Simulation summary

With PBE+D3(BJ), we obtain for 2H-WSSe a volume of 18.6 Å3/atom.
With GGA-PBEsol, we obtain for KNaTa2O6 (No. 25) a volume of 12.5 Å3/atom.
Calculations on Nb4TaC2N3 (No. 6) with GGA-PBE yield a volume of 11.1 Å3/atom.
With PET-OMat-S (machine-learned potential), we obtain for LiGaTe2 (No. 115) a volume of 30.4 Å3/atom.